First-principles data

| Compound | System | Theory | Remark | Result |
|---|---|---|---|---|
| amorphous Al2O3 with 7.2 OH per nm² | reaction O-H* + Hf(NMe2)4 → O-Hf(NMe2)3* + HNMe2 (Hf(NMe2)4 = tetrakis(dimethylamido)hafnium) at a full inhibitor layer of (dimethylamino)trimethylsilane (bound by SiMe3(NMe2) + H* → SiC3H9* + C2H7N; 2.7 per nm²), 1.11 nm² cell, gas at 10 Pa | transition-state theory on r2SCAN+rVV10 | not checked against measurements; one patch of a glass that a learned potential made; the slab has a lower form; with estimated vibrations | Arrhenius parameter Ea for the rate constant from the adsorbed state at 250 °C 1.95 eV; log10 A (s⁻¹), reaction from the adsorbed state, 250 °C 9.9; log10 of the forward rate constant from the adsorbed state (s⁻¹) at 250 °C -8.8; decadic logarithm of the reverse reaction rate constant, k in s⁻¹, at 250 °C 8.4; decadic logarithm of the reaction probability per incident molecule at 250 °C -21.3 |
| amorphous SiO2 with 4.1 OH/nm² | reaction O-H* + SiH2I2 → O-SiH2I* + HI, A = 1.45 nm², P = 10 Pa | transition-state theory on ωB97M-V//r2SCAN+rVV10 | r2SCAN+rVV10 missed its lab check on sticking probabilities; one patch of a glass that a learned potential made; the slab has a lower form | Arrhenius parameter Ea for the rate constant from the adsorbed state at 250 °C 0.94 eV; log10 of the forward rate constant from the adsorbed state (s⁻¹) at 250 °C 2.6; decadic logarithm of the reverse reaction rate constant, k in s⁻¹, at 250 °C 2.5; decadic logarithm of the reaction probability per incident molecule at 250 °C -8.0 |
| W(110) (clean surface) | reaction HfCp(NMe2)3 → C11H22HfN3* + H* (by C-H scission; HfCp(NMe2)3 = (cyclopentadienyl)tris(dimethylamido)hafnium) at a full inhibitor layer of HCOOH (bound by HCOOH → CHO2* + ½ H2; 7.4 per nm²), less one molecule per cell,, A = 1.48 nm², P = 10 Pa | transition-state theory on rev-vdW-DF2//r2SCAN+rVV10 | not checked against measurements; with estimated vibrations | Arrhenius parameter Ea for the rate constant from the adsorbed state at 250 °C 0.85 eV; log10 of the forward rate constant from the adsorbed state (s⁻¹) at 250 °C 0.1; decadic logarithm of the reaction probability per incident molecule at 250 °C -11.9 |
| hydroxylated monoclinic ZrO2(-111) facet bearing 4.5 bridging OH groups per square nanometer | reaction Ru(tmm)(CO)3 → Ru(tmm)(CO)2* + CO (Ru(tmm)(CO)3 = tricarbonyl(trimethylenemethane)ruthenium) at a full inhibitor layer of trimethoxy(propyl)silane (bound by Si(nPr)(OMe)3 + H* → SiC5H13O2* + CH4O; 2.3 per nm²), less one molecule per cell,, A = 1.33 nm², P = 10 Pa | transition-state theory on ωB97M-V//r2SCAN+rVV10 | not checked against measurements; with estimated vibrations | Arrhenius parameter Ea for the rate constant from the adsorbed state at 250 °C 1.80 eV; log10 of the forward rate constant from the adsorbed state (s⁻¹) at 250 °C -4.2; decadic logarithm of the reaction probability per incident molecule at 250 °C -10.2 |
| amorphous Si3N4, surface groups: 4.3 NH2/nm² + 4.3 NH/nm² | reaction N-H* + Ru(dmpd)2 → N-Ru(dmpd)* + Hdmpd (Ru(dmpd)2 = bis(2,4-dimethylpentadienyl)ruthenium), A = 1.16 nm², P = 10 Pa | transition-state theory on optB88-vdW//r2SCAN+rVV10 | r2SCAN+rVV10 missed its lab check on sticking probabilities; its edge-sharing tetrahedra may be unusually reactive; one patch of a glass that a learned potential made; the slab has a lower form | Arrhenius parameter Ea for the rate constant from the adsorbed state at 250 °C 0.98 eV; log10 of the forward rate constant from the adsorbed state (s⁻¹) at 250 °C 2.3; decadic logarithm of the reverse reaction rate constant, k in s⁻¹, at 250 °C 8.4; decadic logarithm of the reaction probability per incident molecule at 250 °C -8.1 |
| a-HfO2 surface covered with fluorine at 6.7 atoms/nm² | reaction F* + SiMe3(NMe2) → NMe2* + SiMe3F (SiMe3(NMe2) = (dimethylamino)trimethylsilane), A = 1.19 nm², P = 10 Pa | transition-state theory on ωB97M-V//r2SCAN+rVV10 | r2SCAN+rVV10 missed its lab check on sticking probabilities; one patch of a glass that a learned potential made; the slab has a lower form | Arrhenius parameter Ea for the rate constant from the adsorbed state at 250 °C 1.66 eV; log10 of the forward rate constant from the adsorbed state (s⁻¹) at 250 °C -3.1; decadic logarithm of the reverse reaction rate constant, k in s⁻¹, at 250 °C 6.1; decadic logarithm of the reaction probability per incident molecule at 250 °C -7.8 |
| bare Cu(111) | reaction HfCp(NMe2)3 → C11H22HfN3* + H* (by C-H scission; HfCp(NMe2)3 = (cyclopentadienyl)tris(dimethylamido)hafnium) at a full inhibitor layer of pyrrole (bound by pyrrole → C4H4N* + ½ H2; 4.0 per nm²), 1.48 nm² cell, gas at 10 Pa | transition-state theory on optB88-vdW//r2SCAN+rVV10 | not checked against measurements; an unconfirmed saddle; the inhibitors move aside, over an unknown barrier; with estimated vibrations | Arrhenius parameter Ea for the rate constant from the adsorbed state at 250 °C 0.91 eV; log10 of the forward rate constant from the adsorbed state (s⁻¹) at 250 °C 4.0; decadic logarithm of the reaction probability per incident molecule at 250 °C -5.3 |
| Ru(0001) (clean surface) | reaction [C5H5N]* + Ru(PhEt)(Et-chd) → [C5H5N]Ru(PhEt)* + Et-chd (Ru(PhEt)(Et-chd) = (1-ethyl-1,4-cyclohexadiene)(ethylbenzene)ruthenium) at a full inhibitor layer of pyridine (bound by pyridine → pyridine*; 2.5 per nm²), A = 1.57 nm², P = 10 Pa | transition-state theory on r2SCAN+rVV10 | not checked against measurements; from a constrained structure, not a true saddle; with estimated vibrations | Arrhenius parameter Ea for the rate constant from the adsorbed state at 250 °C 1.89 eV; log10 A (s⁻¹), reaction from the adsorbed state, 250 °C 15.0; log10 of the forward rate constant from the adsorbed state (s⁻¹) at 250 °C -3.2; decadic logarithm of the reaction probability per incident molecule at 250 °C -13.2 |
| Si(100)-(2×1), with one H on each dimer atom | reaction Si-H* + Si3H8 → Si-SiH3* + SiH3(SiH3), 1.18 nm² cell, gas at 10 Pa | transition-state theory on rev-vdW-DF2//r2SCAN+rVV10 | this method missed its lab check on sticking probabilities | Arrhenius parameter Ea for the rate constant from the adsorbed state at 250 °C 2.08 eV; log10 of the forward rate constant from the adsorbed state (s⁻¹) at 250 °C -7.3; decadic logarithm of the reverse reaction rate constant, k in s⁻¹, at 250 °C -8.5; decadic logarithm of the reaction probability per incident molecule at 250 °C -21.0 |
| bare (100) face of TiN | reaction [C4H9S]* + Ru(tmm)(CO)3 → [C4H9S]Ru(tmm)(CO)2* + CO (Ru(tmm)(CO)3 = tricarbonyl(trimethylenemethane)ruthenium) at a full inhibitor layer of butanethiol (bound by BuSH → C4H9S* + ½ H2; 5.6 per nm²), A = 1.78 nm², P = 10 Pa | transition-state theory on rev-vdW-DF2//r2SCAN+rVV10 | not checked against measurements; from a constrained structure, not a true saddle; its electronic state is in doubt; the reference layer relaxed to a lower form; with estimated vibrations | Arrhenius parameter Ea for the rate constant from the adsorbed state at 250 °C 5.25 eV; log10 of the forward rate constant from the adsorbed state (s⁻¹) at 250 °C -39.3 |
| Mo(110) (clean surface) | reaction Ru(tmm)(CO)3 → Ru(tmm)(CO)2* + CO* (Ru(tmm)(CO)3 = tricarbonyl(trimethylenemethane)ruthenium) at a full inhibitor layer of aniline (bound by aniline → C6H6N* + ½ H2; 2.6 per nm²), less one molecule per cell,, A = 1.54 nm², P = 10 Pa | transition-state theory on optB88-vdW//r2SCAN+rVV10 | not checked against measurements; from a constrained structure, not a true saddle; with estimated vibrations | Arrhenius parameter Ea for the rate constant from the adsorbed state at 250 °C 1.59 eV; log10 of the forward rate constant from the adsorbed state (s⁻¹) at 250 °C -2.2; decadic logarithm of the reverse reaction rate constant, k in s⁻¹, at 250 °C 9.2; log10(forward TOF / s⁻¹) at 250 °C, without the back reaction -2.2 |
| amorphous TiO2 with 4.1 OH/nm² | reaction O-H* + HfCl4 → O-HfCl3* + HCl at a full inhibitor layer of bis(dimethylamino)dimethylsilane (bound by SiMe2(NMe2)2 + H* → SiC4H12N* + C2H7N; 2.0 per nm²), A = 1.46 nm², P = 10 Pa | transition-state theory on HSE06-D3(BJ)//r2SCAN+rVV10 | not checked against measurements; from a constrained structure, not a true saddle; one patch of a glass that a learned potential made; the products lie above the transition state; with estimated vibrations | Arrhenius parameter Ea for the rate constant from the adsorbed state at 250 °C 0.65 eV; log10 of the forward rate constant from the adsorbed state (s⁻¹) at 250 °C 6.8; decadic logarithm of the reaction probability per incident molecule at 250 °C 0.0 |